Calculated properties

r²SCAN+rVV10 predicts that a (001)-oriented surface of orthorhombic PbBa2F6 in Immm (6.4 Å film) has an ionization potential of 5.32 eV.
PBEsol predicts that a neutral Sn(i) center in tetragonal Sn3GaMg4 in P4/mmm (32-atom cell, from the pure elements) has a formation energy of 0.68 eV.